Computed values

| Crystal | Space group | System | Functional | Remark | Result | experimental value |
|---|---|---|---|---|---|---|
| Li$_4$CoZnIn$_2$ | No. 160 | - | PW91 | - | N(E) within ~0.2 eV of E$_F$ 0.450 states/eV per atom | - |
| SnO2 | C2/c | - | RPBE | - | calculated E$_g$ 1.11 eV | SnO2 (phase not stated): band gap 3.5 eV (approximate value, undoped n-type) |
| Y$_3$Sc$_3$FeSb$_2$ | No. 38 | - | vdW-DF-C09 | - | N(E) within ~0.2 eV of E$_F$ 1.006 states/eV per atom | - |
| WCu | No. 166 | -2.25% biaxial strain in the (0001) plane | SevenNet-0 (machine-learned potential) | - | cell volume per atom 14.2 Å^3/atom | - |
| t-hafnia | - | - | PBEsol | - | mean electronic dielectric constant ε$_∞$ 4.988 | HfO2 (phase not stated): electronic permittivity 4 (from refractive index squared) |
| rock-salt ScN | Fm-3m | +0.75% shear strain between [001] and [110] | PBE | - | mean nearest-neighbour distance 2.259 Å; shortest bond length from N to its first coordination sphere 2.259 Å; distance from nitrogen to the furthest atom in its first coordination sphere 2.259 Å | - |
| A15 V$_3$Co | - | +0.8% biaxial strain in the (001) plane | SevenNet-0 (machine-learned potential) | - | E$_{strain}$ 0.826 meV atom⁻¹; mean biaxial stress (tension positive) 1.292 GPa | - |
| MnFePd$_3$Ni$_3$ | No. 99 | - | WC | doubtful: it includes the strain energy of another functional's geometry | ΔE$_f$ -0.07 eV per atom | - |
| CrFeB$_2$ | No. 109 | -1% uniaxial strain along [110] | PBE | - | N(E) within ~0.2 eV of E$_F$ 0.542 states/eV per atom; electron spin polarization in an energy window around E$_F$ -16.26 %; largest on-site spin moment 1.545 Bohr magnetons; E$_{strain}$ 1.388 meV atom⁻¹; uniaxial normal stress (compression negative) -5.327 GPa | - |
| B82 Ni$_2$In | - | at 6 GPa | SCAN | - | calculated E$_g$ 0.00 eV | - |
| Sc3SnGe | Pm-3m | - | AM05 | - | N(E) within ~0.2 eV of E$_F$ 0.573 states/eV per atom | - |
| SrPb$_2$Si$_2$ | No. 164 | - | SCAN | - | N(E) within ~0.2 eV of E$_F$ 0.213 states/eV per atom | - |
| SnGe | Imm2 | +2.4% uniaxial strain along [010] | revPBE | - | N(E) within ~0.2 eV of E$_F$ 0.106 states/eV per atom; E$_{strain}$ 4.059 meV atom⁻¹; uniaxial normal stress (compression negative) 1.580 GPa | - |
| Pb$_2$Si$_4$CGe$_5$ | No. 156 | - | PBE | - | ΔE$_f$ 0.42 eV per atom | - |
| ordered In$_{0.5}$Sc$_{0.5}$N | No. 33 | -2.4% uniaxial strain along [100] | PBEsol | - | unit-cell parameter a 5.968 Å; b-axis length 7.121 Å; length of lattice vector c 5.528 Å; crystal density 5.309 g/cm3; mean nearest-neighbour distance 2.100 Å; shortest bond length from In to its first coordination sphere 2.155 Å | - |
| B2Te5 | I4/m | - | PET-OMAD-S (machine-learned potential) | - | Voigt–Reuss–Hill shear modulus 27.56 GPa; polycrystalline Young's modulus (Hill) 63.26 GPa; C$_{11}$ 64.74 GPa; C$_{12}$ -7.08 GPa; C$_{13}$ 15.54 GPa; C$_{33}$ 115.4 GPa | - |
| Ni$_3$PtSi$_4$ | No. 6 | +2.4% uniaxial strain along [001], other dimensions held | PBEsol | - | N(E) within ~0.2 eV of E$_F$ 0.313 states/eV per atom; E$_{strain}$ 5.769 meV atom⁻¹; uniaxial normal stress (compression negative) 5.820 GPa | - |
| Ga$_2$NP | No. 115 | -2.4% uniaxial strain along [100] | optB88-vdW | - | cell volume per atom 15.7 Å^3/atom | - |
| Gd$_2$TiN$_3$ | No. 71 | +1% biaxial strain in the (100) plane | PBEsol | - | N(E) within ~0.2 eV of E$_F$ 0.292 states/eV per atom; electron spin polarization in an energy window around E$_F$ -28.67 %; largest on-site spin moment 6.760 Bohr magnetons; E$_{strain}$ 2.960 meV atom⁻¹; mean biaxial stress (tension positive) 3.834 GPa | - |
| Hf$_2$CN | No. 8 | - | r2SCAN | doubtful: it includes the strain energy of another functional's geometry | ΔE vs. C2/m order -0.627 meV atom⁻¹ | - |
| rhombohedral aluminium carbide | - | +3% biaxial strain in the (0001) plane, other dimensions held | LDA | - | calculated E$_g$ 1.29 eV | unstrained Al4C3 (R-3m): band gap 3.0 eV (approximate value) |
| layered perovskite LiLaNb$_2$O$_7$ | No. 119 | - | PBEsol | - | harmonic average of the effective mass of holes over crystal directions 1.503 m₀ | - |
| Ca$_2$SbTaO$_6$ | No. 87 | - | SevenNet-0 (machine-learned potential) | - | ΔE$_f$ -2.48 eV per atom | - |
| YNbN$_2$Br$_2$ | - | free-standing 2D crystal | MACE-MPA-0 (machine-learned potential) | - | ΔE$_f$ -1.36 eV per atom | - |